{"compound": "Cu", "space_group": "Fm-3m, No. 225", "system": "(111) cleavage with Li replacing Cu atoms at the fracture plane, Li areal density 4.52 nm⁻², i.e. 1 per 4 in-plane primitive cells, uncharged cell, interlayer spacing 2.06 Å at the cut", "method": "PBEsol on rescaled r2SCAN geometries", "remark": "not checked against measurements", "relaxed work of separation W_sep (both surfaces combined) [J m⁻²]": 3.00}
{"compound": "Al", "space_group": "Fm-3m, No. 225", "system": "brittle cleavage on a (111) plane containing an interstitial hydrogen layer, 1 H per primitive in-plane unit cell (planar density 14.52 × 10¹⁴ cm⁻²), electrically neutral cell, fracture plane between layers originally 2.30 Å apart", "method": "RPBE on rescaled r2SCAN geometries", "remark": "not checked against measurements; the guests by themselves already part the crystal", "relaxed work of separation W_sep (both surfaces combined) [J m⁻²]": 0.839}